Simulation summary

Sc5MoN6 (C2/m), F substituting for N (site 2 of 2), 1 in 18 by r2SCAN+D3(BJ)-ATM (remark: doubtful: it includes the strain energy of another functional's geometry) → substitution energy -1.71 eV
LaZnSn (P63/mmc), Hf substituting for La (site 1 of 2), 1 in 12 by PBEsol → substitution energy 2.24 eV
GeSi2 (P-3m1, #164), antimony dopant on a germanium site (next to 4 Ge), 1 out of 16 by HSE06 (remark: doubtful: it includes the strain energy of another functional's geometry) → substitution energy 1.18 eV
Sc-Ir-Sn compound Sc5Ir6Sn (C2/m, #12), titanium dopant on a scandium site (site 2 of 3), 1 out of 10 by AM05 (remark: doubtful: it includes the strain energy of another functional's geometry) → substitution energy 0.39 eV